Formula	Space group	Case	Method	Remark	Result	measured
La₉Si₆O₂₆	#143	-	r2SCAN	the magnetic order is undecided	magnetization M 0.02 μB per atom	-
TiTaTc2	Fm-3m	-	r2SCAN	-	mean atomic volume 15.4 Å^3/atom	-
LiTa₂O₄N	#63	-	r2SCAN	-	formation enthalpy -2.59 eV/atom	-
MgNiZrTi₃O₁₀ (011)	#10	slab: large	the study of adsorption in HSE06 (starting from r²SCAN's structures)	-	ΔE_ads(OH) at the HSE06 level 1.41 eV	-
Ga₁₁AlO₁₈	#143	Hᵢ center	the study of a defect in DD-RSH-CAM (with r²SCAN's lattice and size correction)	-	donor level below the CBM (DD-RSH-CAM) 0.17 eV; DD-RSH-CAM acceptor ionisation energy of the defect, measured from the valence band edge 6.00 eV; deepest defect level from the nearest band edge (DD-RSH-CAM) 0.17 eV; DD-RSH-CAM formation energy of H_i⁺ at the VBM referenced to H₂ gas -3.09 eV	-
Tl2VO4(AsO4)	I-4	-	r²SCAN+rVV10	-	density 7.93 g/cm^3; E_hull (compound itself excluded from the hull) -12 meV atom⁻¹; cohesive energy of the solid 4.49 eV/atom	-
BaIr₂O₆	#193	-	r2SCAN	-	mean atomic volume 15.1 Å^3/atom	-
LiBa₇Ca₈(O₂)₁₆	#1	-	PBE0	-	mean atomic volume 14.7 Å^3/atom	-
CsNO₂	#152	-	r2SCAN	-	formation enthalpy -0.99 eV/atom	CsNO2 (Pm-3m): formation enthalpy -85 kcal/mol (298 K)
RhBi2	P31m	-	r2SCAN	-	shear elastic modulus 20 GPa; Young modulus 51 GPa	-
BaMgO₂	#152	neutral V_{Ba} center, in the barium-rich limit	r2SCAN	-	formation energy E_f 8.57 eV	-
NaSr₃AlAs₂Se₂ (001)	#10	-	r²SCAN+rVV10	-	E_surf 0.61 J m⁻²	-